r²SCAN+rVV10 gives trigonal SiTe [P$\bar{3}$m1, trigonal] a N(E$_{F}$) including spin-orbit coupling of 0.06 per eV per atom. DFT (r2SCAN) predicts that tetragonal Ba$_{2}$CuPt$_{4}$Zn$_{3}$ [P$\bar{4}$m2, tetragonal] has a N(E$_{F}$) including spin-orbit coupling of 0.27 per eV per atom.